Q: What does optB88-vdW//rev-vdW-DF2 give for NH₂N* on Ni(111) (remark: the same calculation in rev-vdW-DF2 missed its lab check)?
A: The formation energy (against NH3(g) and H2(g)) is 0.97 eV.

Task: estimate the HSE06 (partly with r²SCAN force constants) + T-matrix and Boltzmann transport result for a Ti-for-C substitution (TiC) in 4H-SiC (polytype 4H, h site, charge q = +2, relaxed off-site into a configuration resembling Ti_i–V_C, free-carrier scattering omitted, defect density 1e20/cm³, temperature 300 K, relaxation-time approx.) (remark: the same calculation in r2SCAN missed its lab check on dopants that give free carriers; the defect's scattering is probably a little low; from a small supercell, whose images affect the defect strongly).
Answer: phonon frequency (below which 50% of the heat is carried) 2.4 THz and phonon mean free path (below which 50% of the heat is carried) 2300 nm